Calculated properties

Compound & Space group & System & Method & Remark & Result & measured \\
\hline
hexagonal ZrMoSe$_4$ & P-6m2 & - & r2SCAN+SOC & - & N(E) within ~0.4 eV of E$_F$ 0.188 states/eV per atom & - \\
orthorhombic CdMgZn$_2$O$_4$ & Amm2 & - & PBE0 & - & calculated bandgap 2.90 eV & - \\
In3Al2As5 & Imm2 & - & PET-OMAD-S (machine-learned potential) & - & Debye temperature from elastic constants 267.1 K & - \\
trigonal WMoS$_3$Se & P3m1 & Ta$_\text{W}$ (site 1 of 2), on 1 of 6 sublattice sites & PW91 & doubtful: it includes the strain energy of another functional's geometry & substitution energy E$_{sub}$ -0.57 eV & - \\
M'-YTaO4 & P2/c & N substituting for O (4-fold site), 6.25% N & DFT (PBE) & - & net magnetic moment of the simulation cell (spin only) 0.999 Bohr magnetons; highest spin moment of any atom 0.421 Bohr magnetons & - \\
layered hexagonal AlN & P63/mmc & (11-20) surface, 6.6 Å film & DFT (PBE) & - & valence band maximum below the vacuum level 4.89 eV & AlN (P63mc): ionisation energy = 9.5 eV (air-exposed epitaxial film, unchanged after sputter and anneal, synchrotron ARUPS) \\
orthorhombic MgPbS$_2$ & Pmmn & - & r2SCAN+rVV10 & - & calculated bandgap 1.42 eV & - \\
Pt4Se3STe4 & - & sheet & SevenNet-0 (machine-learned potential) & doubtful: the cell and its end members may not have kept one structure & enthalpy of mixing from the two-dimensional end members PtSeTe and PtSTe of the same structure type 3.177 meV per atom & - \\